DFT results

Compound & System & Method & Remark & Result \\
\hline
gas-phase reaction CoCl2 + SiH4 → CoHCl + SiH3Cl & - & transition-state theory on ωB97M-V//PBE0-D3(BJ) & not checked against measurements; oxidative addition wasn't searched & log10 of the rate per molecule in s⁻¹ at a co-reactant partial pressure of 100 Pa and 200 °C -4.3; log10 of the rate per molecule in s⁻¹ at a co-reactant partial pressure of 100 Pa and 300 °C -2.8; log10 of the rate per molecule in s⁻¹ at a co-reactant partial pressure of 100 Pa and 400 °C -1.8 \\
gas-phase reaction RhF3 + NH3 → RhF2(NH2) + HF & - & transition-state theory on r2SCAN-D4//ωB97M-V & not checked against measurements; the saddle lies below the separated products; a ground state's spin is unsure; the reactants first form a complex; the barrier from the reactants' complex may be much higher & log10 of the rate per molecule in s⁻¹ at a co-reactant partial pressure of 100 Pa and 400 °C 6.7 \\
the gas-phase reaction Al(NMe2)3 + H2O → Al(NMe2)2(OH) + HNMe2 & - & transition-state theory on PBE0-D3(BJ) & not checked against measurements; the saddle lies below the separated products; the reactants first form a complex; the barrier from the reactants' complex may be much higher & log10 of the rate per molecule in s⁻¹ at a co-reactant partial pressure of 100 Pa and 400 °C 6.8 \\
the gas-phase reaction InMe2Cl + NH3 → InMeCl(NH2) + CH4 & - & transition-state theory on ωB97M(2)//PBE0-D3(BJ) & not checked against measurements; the barrier from the reactants' complex may be much higher & log10 of the rate per molecule in s⁻¹ at a co-reactant partial pressure of 100 Pa and 200 °C -7.2; log10 of the rate per molecule in s⁻¹ at a co-reactant partial pressure of 100 Pa and 300 °C -5.4; log10 of the rate per molecule in s⁻¹ at a co-reactant partial pressure of 100 Pa and 400 °C -4.2 \\
the gas-phase reaction SiHCl3 + H2O → SiHCl2(OH) + HCl & - & transition-state theory on r2SCAN-D4//PBE0-D3(BJ) & not checked against measurements; the barrier from the reactants' complex may be much higher & log10 of the rate per molecule in s⁻¹ at a co-reactant partial pressure of 100 Pa and 200 °C -4.4; log10 of the rate per molecule in s⁻¹ at a co-reactant partial pressure of 100 Pa and 300 °C -3.1; log10 of the rate per molecule in s⁻¹ at a co-reactant partial pressure of 100 Pa and 400 °C -2.2 \\
gas-phase reaction SiH3(NSi2H6) + NH3 → SiH2(NH2)(NSi2H6) + H2 & NSi2H6: disilylamido & transition-state theory on ωB97M(2)//PBE0-D3(BJ) & not checked against measurements; the barrier from the reactants' complex may be much higher & log10 of the rate per molecule in s⁻¹ at a co-reactant partial pressure of 100 Pa and 200 °C -14.4; log10 of the rate per molecule in s⁻¹ at a co-reactant partial pressure of 100 Pa and 300 °C -11.5; log10 of the rate per molecule in s⁻¹ at a co-reactant partial pressure of 100 Pa and 400 °C -9.4 \\
gas-phase reaction Ru(Me-amd)2(CO)2 + NH3 → Ru(NH2)(Me-amd)(CO)2 + HMe-amd & Me-amd: N,N'-dimethylacetamidinato & transition-state theory on ωB97M(2)//PBE0-D3(BJ) & not checked against measurements; the saddle lies below the separated products; the reactants first form a complex; the barrier from the reactants' complex may be much higher & log10 of the rate per molecule in s⁻¹ at a co-reactant partial pressure of 100 Pa and 200 °C -5.1; log10 of the rate per molecule in s⁻¹ at a co-reactant partial pressure of 100 Pa and 300 °C -2.5; log10 of the rate per molecule in s⁻¹ at a co-reactant partial pressure of 100 Pa and 400 °C -0.7 \\
gas-phase reaction Si(OtBu)4 + HF → SiF(OtBu)3 + tBuOH & - & transition-state theory on ωB97M(2)//PBE0-D3(BJ) & not checked against measurements; the barrier from the reactants' complex may be much higher & log10 of the rate per molecule in s⁻¹ at a co-reactant partial pressure of 100 Pa and 200 °C -6.6; log10 of the rate per molecule in s⁻¹ at a co-reactant partial pressure of 100 Pa and 300 °C -5.0; log10 of the rate per molecule in s⁻¹ at a co-reactant partial pressure of 100 Pa and 400 °C -3.9 \\